DFT results

Sr2Au4In5 in Immm
functional: r²SCAN
ε_2^inter(0.5 eV): 101
ε_2^inter(0.75 eV): 79
ε_2^inter(1 eV): 50
ε_2^inter(1.25 eV): 36
ε_2^inter(1.5 eV): 28
ε_2^inter(2 eV): 20

LaPt2CuAl in I-4m2
functional: r²SCAN
ε_2^inter(3 eV): 12
ε_2^inter(5 eV): 6.2